Computed values

Task: estimate the r²SCAN result for VCaNaO4 in Cmcm.
Answer: size of the Ca NMR quadrupolar coupling CQ 5.30 MHz, highest nuclear quadrupole resonance frequency of calcium 1.09 MHz, V-site Vzz 2.10 ×10²¹ V/m², (Vxx − Vyy)/Vzz at the V site 0.33, size of the V NMR quadrupolar coupling CQ 2.64 MHz and highest nuclear quadrupole resonance frequency of vanadium 0.559 MHz

Task: estimate the r²SCAN result for CuPd4Fe3 in I4/mmm.
Answer: size of the Cu NMR quadrupolar coupling CQ 5.92 MHz and highest nuclear quadrupole resonance frequency of copper 2.96 MHz

Task: estimate the r2SCAN+rVV10 result for VOTe in Pmmn.
Answer: size of the O NMR quadrupolar coupling CQ 0.702 MHz, highest nuclear quadrupole resonance frequency of oxygen 0.209 MHz, Te-site Vzz 34.6 ×10²¹ V/m² and (Vxx − Vyy)/Vzz at the Te site 0.74

Task: estimate the r²SCAN result for Rh6Ni2V in C2/m.
Answer: size of the Ni NMR quadrupolar coupling CQ 2.52 MHz and highest nuclear quadrupole resonance frequency of nickel 1.33 MHz

Task: estimate the r²SCAN result for Ta2Cr3Ga in R-3m.
Answer: size of the Cr NMR quadrupolar coupling CQ 14.5 MHz, highest nuclear quadrupole resonance frequency of chromium 7.37 MHz, Ga-site Vzz -5.88 ×10²¹ V/m², (Vxx − Vyy)/Vzz at the Ga site 0.00, size of the Ga NMR quadrupolar coupling CQ 24.3 MHz and highest nuclear quadrupole resonance frequency of gallium 12.2 MHz

Q: What does r2SCAN+rVV10 give for InY4AsTe2 in P2/m?
A: The size of the As NMR quadrupolar coupling CQ is 15.1 MHz and the highest nuclear quadrupole resonance frequency of arsenic is 7.58 MHz.

Q: What does r2SCAN+U+rVV10 give for TiLiCs2Cl6 in Immm?
A: The size of the Li NMR quadrupolar coupling CQ is 0.018 MHz, the highest nuclear quadrupole resonance frequency of lithium is 0.009 MHz, the Ti-site Vzz is 8.86 ×10²¹ V/m², the (Vxx − Vyy)/Vzz at the Ti site is 0.11, the size of the Ti NMR quadrupolar coupling CQ is 52.9 MHz and the highest nuclear quadrupole resonance frequency of titanium is 11.3 MHz.

Task: estimate the r²SCAN result for Pt3NbLa2Si4 in P-4m2.
Answer: size of the Nb NMR quadrupolar coupling CQ 10.0 MHz and highest nuclear quadrupole resonance frequency of niobium 1.67 MHz

Task: estimate the r²SCAN result for AlNiY3 in Pnma.
Answer: size of the Al NMR quadrupolar coupling CQ 3.90 MHz and highest nuclear quadrupole resonance frequency of aluminum 1.15 MHz

Q: What does r²SCAN give for NiLaAsO in P4/nmm?
A: The size of the Ni NMR quadrupolar coupling CQ is 4.61 MHz, the highest nuclear quadrupole resonance frequency of nickel is 2.30 MHz, the As-site Vzz is 1.86 ×10²¹ V/m², the (Vxx − Vyy)/Vzz at the As site is 0.00, the size of the As NMR quadrupolar coupling CQ is 14.0 MHz and the highest nuclear quadrupole resonance frequency of arsenic is 6.99 MHz.

Q: What does r2SCAN+rVV10 give for Nb2ZrIn2S6 in R32?
A: The size of the Zr NMR quadrupolar coupling CQ is 7.33 MHz, the highest nuclear quadrupole resonance frequency of zirconium is 2.20 MHz, the Nb-site Vzz is -5.09 ×10²¹ V/m², the (Vxx − Vyy)/Vzz at the Nb site is 0.00, the size of the Nb NMR quadrupolar coupling CQ is 39.4 MHz and the highest nuclear quadrupole resonance frequency of niobium is 6.56 MHz.

Task: estimate the r²SCAN result for GaRu3Ta2 in Cmmm.
Answer: size of the Ga NMR quadrupolar coupling CQ 12.5 MHz and highest nuclear quadrupole resonance frequency of gallium 6.37 MHz

Q: What does r²SCAN give for ScTiCu4 in P4/mmm?
A: The size of the Ti NMR quadrupolar coupling CQ is 10.2 MHz and the highest nuclear quadrupole resonance frequency of titanium is 2.19 MHz.

Q: What does r2SCAN+rVV10 give for C7H10ClN in Pca21?
A: The size of the Cl NMR quadrupolar coupling CQ is 8.22 MHz and the highest nuclear quadrupole resonance frequency of chlorine is 4.14 MHz.

Q: What does r²SCAN give for ZnMg2SrF8 in Cmmm?
A: The size of the Mg NMR quadrupolar coupling CQ is 6.68 MHz, the highest nuclear quadrupole resonance frequency of magnesium is 1.85 MHz, the Zn-site Vzz is 2.89 ×10²¹ V/m², the (Vxx − Vyy)/Vzz at the Zn site is 0.82, the size of the Zn NMR quadrupolar coupling CQ is 8.53 MHz and the highest nuclear quadrupole resonance frequency of zinc is 2.32 MHz.

Task: estimate the r²SCAN result for BaIn2ZrF8 in P2/m.
Answer: size of the In NMR quadrupolar coupling CQ 117 MHz, highest nuclear quadrupole resonance frequency of indium 19.4 MHz, Zr-site Vzz 14.3 ×10²¹ V/m², (Vxx − Vyy)/Vzz at the Zr site 0.30, size of the Zr NMR quadrupolar coupling CQ 60.9 MHz and highest nuclear quadrupole resonance frequency of zirconium 18.0 MHz